Computed values

* amorphous SiO2 with a surface OH density of 4.1 nm⁻², band of the umbrella of SiH3 bonded to O (one mode per cell) at the reacting site before the step O-H* + O-SiH3* → (O)2SiH2* + H2 (earlier: SiH3(NiPr2) binds at O-H and loses NiPr2 as HNiPr2), 1.5 nm² cell: rev-vdW-DF2 (remark: such values missed their lab check in r2SCAN+rVV10; one small patch, and a learned potential made the glass) harmonic wavenumber 929 cm-1
* low-density amorphous structure of InGaZnO4 at 5.24 grams per cubic centimetre, O atom (of a hydroxyl; neighbours In at 2.11 Å (which has 5 O), Zn at 2.17 Å (4 O), Zn at 2.19 Å (4 O); H at 0.973 Å; 0.97 Å from the defect) at interstitial H (charge +1; as a hydroxyl; nearest metals In at 2.6 Å, Zn at 2.7 Å, Zn at 2.7 Å, Zn at 2.7 Å and Ga at 3.3 Å): r2SCAN with a full core hole (remark: such values missed their lab check; a learned potential made the glass) shift of the onset of the O K-edge absorption (relative to the same atom without the defect) 2.34 eV, shift of the centroid of the O K-edge absorption (relative to the same atom without the defect) 0.92 eV
* the gas-phase dissociation SnH2Ph → SnH2 + Ph: r2SCAN-D4//ωB97X-D3(BJ) (remark: not checked against measurements) bond dissociation energy at 0 K 2.11 eV
* amorphous Si3N4 with 4.3 F and 4.3 NH per nm², Mo(CO)6 adsorbed, 1.16 nm² cell: transition-state theory on r2SCAN+rVV10 (remark: not checked against measurements; one patch of a glass that a learned potential made; the slab has a lower form) Arrhenius activation energy of molecular desorption (250 °C) 0.49 eV, log10 of the prefactor of molecular desorption in s⁻¹ (250 °C) 16.8, log10 of the rate constant of molecular desorption in s⁻¹ (150 °C) 11.0, log10 of the rate constant of molecular desorption in s⁻¹ (250 °C) 12.1, log10 of the rate constant of molecular desorption in s⁻¹ (350 °C) 12.8
* aqueous substitution reaction between H2SO4 and Ti(OH)3(NHTi(OH)3) yielding Ti(OH)3(OS(O)2(OH)) and Ti(OH)3(NH2), undissociated molecules at 1 mol/L in pure water, no explicit solvent: r2SCAN-D4/SMD//B3LYP-D4 (remark: checked against only a few measurements) Gibbs energy of reaction at 25 °C -97.3 kJ/mol
* amorphous In-Ga-Zn-O (In:Ga:Zn = 1:4:1), Ga atom (neighbours O at 1.82, 1.87 and 1.89 Å; nearest metal Ga at 2.97 Å; 1.66 Å from the defect) with the most spin in its sphere at an O vacancy (charge +1; the missing O was bonded to 3 Ga and 1 Zn; nearest metals Ga at 1.7 Å, Ga at 2.0 Å, Ga at 2.4 Å, Zn at 2.6 Å and Ga at 3.6 Å): r²SCAN (remark: not checked against measurements; a learned potential made the glass; this method's Ga and In couplings were 30 to 70% too small in two measured radicals; the isotropic part lacks core polarization; this form is never the stable one in HSE06) isotropic ⁶⁹Ga hyperfine coupling 1771 MHz, principal ⁶⁹Ga hyperfine value (smallest in size) 1702 MHz, principal ⁶⁹Ga hyperfine value (middle in size) 1708 MHz, principal ⁶⁹Ga hyperfine value (largest in size) 1903 MHz
* H2O* + F* → HF* + OH* on Cu(111): harmonic transition-state theory on r2SCAN+rVV10//rev-vdW-DF2 (remark: the same calculation in rev-vdW-DF2 missed its lab check on barriers; a lower minimum lies just before the saddle) log10 of the forward rate constant in s⁻¹ (200 °C, per site at unit coverages) 9.7, log10 of the forward rate constant in s⁻¹ (300 °C, per site at unit coverages) 10.2, log10 of the forward rate constant in s⁻¹ (400 °C, per site at unit coverages) 10.6
* amorphous In-Ga-Zn oxide (In:Ga:Zn = 2:1:3), O atom (bonded to 4 In; 3.79 Å from the defect) at an O vacancy holding one H (charge +1; as H on metal; the missing O was bonded to 2 In and 1 Zn; nearest metals Zn at 1.8 Å, In at 2.0 Å, In at 2.3 Å, In at 3.3 Å and Zn at 3.5 Å): LAK on r2SCAN geometries (remark: such values missed their lab check; a learned potential made the glass) quadrupole coupling C_Q of ¹⁷O -1.58 MHz
* decomposition of surface-bound CH3NCH to surface-bound CH3N and CH on silicon-terminated Mo3Si(110): rev-vdW-DF2 C-N distance in the transition state (breaking bond) 2.01 Å, magnitude of the transition state's imaginary frequency (rigid slab) 452 cm-1, net Bader charge on the adsorbate in the transition state -1.85 e, zero-point correction to the forward barrier -0.08 eV
* gas-phase protolysis Cu(hfac)(vtms) + HCl → Cu(vtms)Cl + Hhfac, Hhfac: hexafluoroacetylacetone (enol), hfac: hexafluoroacetylacetonate, vtms: vinyltrimethylsilane, SiC5H12: transition-state theory with Eckart tunneling on r2SCAN-D4//ωB97X-D3(BJ) (remark: the same calculation in ωB97M-V missed its lab check on rates) log10 of the rate constant in cm³ molecule⁻¹ s⁻¹ (100 °C, high-pressure limit) -14.3, log10 of the rate constant in cm³ molecule⁻¹ s⁻¹ (200 °C, high-pressure limit) -14.3, log10 of the rate constant in cm³ molecule⁻¹ s⁻¹ (300 °C, high-pressure limit) -14.2, log10 of the rate constant in cm³ molecule⁻¹ s⁻¹ (400 °C, high-pressure limit) -14.1
* Ba2NiSi3 (space group P-62m), r2SCAN structure: r2SCAN with spin–orbit coupling + Boltzmann transport with a constant mean free path (remark: not checked against measurements) transverse orbital magnetoresistance Δρ/ρ (averaged over three axes, with field times mean free path at 100 T nm) 2.7 %, transverse orbital magnetoresistance Δρ/ρ (averaged over three axes, with field times mean free path at 1000 T nm) 98 %, longitudinal orbital magnetoresistance Δρ/ρ (averaged over three axes, with field times mean free path at 100 T nm) 1.1 %, longitudinal orbital magnetoresistance Δρ/ρ (averaged over three axes, with field times mean free path at 1000 T nm) 29 %
* Ga-doped polar orthorhombic Hf0.5Zr0.5O2 (Pca2₁) with Ga on 6.25% of cation sites and charge-compensating vacancies on 1.56% of O sites, (001) film at +1% biaxial strain, one quasi-random Hf15Zr15Ga2O63 cell, lowest unconstrained path found for polarization reversal in 32 formula units: HSE06 on r2SCAN+rVV10 geometries (remark: not checked against measurements; the path passes a structure below both polar states) switching barrier 9.7 meV per formula unit